Calculated properties

formula, case, method, remark, ground-state q_Bader(Hf) [e], "final-state partial charge on Hf from Bader analysis, including the charge of the core hole [e]"
"fluorinated monoclinic HfO2(-111), with 18.3 F per nm²", "surface Hf atom (bonded to 3 O and 4 F, and to O of the adsorbate; 2.1 Å below the adsorbate-free surface's top heavy atom) beside intact adsorbed EtCOOH, coverage 0.76 per nm²", r²SCAN on r²SCAN+rVV10 geometries, "the surface is metastable, as it has a lower form; a bond of the surface opens", 2.75, 2.92